TiSn2S2Se4 in C2/m was studied in r²SCAN+D3(BJ), where its average bond length from Sn to its 6 closest atoms equals 2.628 Å. calcium tin lead sulfide (CaSn2Pb2S5) in Imm2 was studied in HSE06 hybrid DFT, where its average bond length from Sn to its 6 closest atoms equals 2.936 Å. Within HSE06 hybrid DFT, CaSn3PbS5 in Imm2 is found to have an average bond length from Sn to its 6 closest atoms of 2.920 Å. Ca4SnPbTe6 in C2/m was studied in HSE06 hybrid DFT, where its average bond length from Sn to its 6 closest atoms equals 3.196 Å and its average bond length from Pb to its 6 closest atoms equals 3.244 Å.